Simulation summary

According to r2SCAN with HSE06 band edges, the point defect P_i in BaSi7P10 [P1, No. 1] (Δμ at the growth limit of lowest defect ΔHf) (remark: further charges may be stable) has a formation energy with the Fermi level at midgap of 1.52 eV.
According to r2SCAN with HSE06 band edges, the point defect H_i in BaSi7N10 [Pc, No. 7] (Δμ at the growth limit of lowest defect ΔHf) has a formation energy with the Fermi level at midgap of 1.15 eV.
According to r2SCAN+rVV10 with HSE06 band edges, interstitial Se in SnSiSe3 [P21/c] (in the growth that favours it most) has a formation energy with the Fermi level at midgap of 0.91 eV.
According to r2SCAN+rVV10 with HSE06 band edges, Sr on Ag's site in BaAg2GeSe4 [I222] (in the growth that favours it most) (remark: further charges may be stable) has a formation energy with the Fermi level at midgap of 1.60 eV.
At the r2SCAN with HSE06 band edges level, the point defect V_Mg in double perovskite lanthanum magnesium titanate (Δμ at the growth limit of lowest defect ΔHf) shows a formation energy with the Fermi level at midgap of 0.99 eV.
At the r2SCAN with HSE06 band edges level, N on O's site in Ba3Te2O9 [P63/mmc] (site 6h at 0.86 0.71 0.25, in the growth that favours it most) shows a formation energy with the Fermi level at midgap of 4.27 eV.
At the r2SCAN+rVV10 with HSE06 band edges level, Fe on Cd's site in HgCdS2 [Pmn21] (in the growth that favours it most) shows a formation energy with the Fermi level at midgap of 0.08 eV.
At the r2SCAN+rVV10 with HSE06 band edges level, the point defect O_Sb in ordered In0.5Al0.5Sb [P-4m2, No. 115] (Δμ at the growth limit of lowest defect ΔHf) shows a formation energy with the Fermi level at midgap of 2.72 eV.